Computed values

[r²SCAN+rVV10] HgCdS₂ (mercury cadmium sulfide) (P-4m2): nearest neighbours (Cd–S) = 2.53 Å, nearest neighbours (Hg–S) = 2.55 Å